First-principles data

[r²SCAN] tetragonal Co3Fe4 (space group I4/mmm, No. 139), P = 16 GPa: net magnetization = 2.3 Bohr magnetons per atom